Simulation summary

surface reaction RuO(acac)(ads) → Ru(acac)(ads) + O(ads) on Ru(10-15), acac: acetylacetonate | optB88-vdW//rev-vdW-DF2 (remark: the same calculation in rev-vdW-DF2 missed its lab check) | transition-state energy relative to the adsorbed reactant: 0.66 eV
decomposition of surface-bound CHC(O)O to surface-bound CHCO and oxygen adatom on Cu(111) | rev-vdW-DF2 (remark: this method missed its lab check) | transition-state energy relative to the adsorbed reactant: 0.39 eV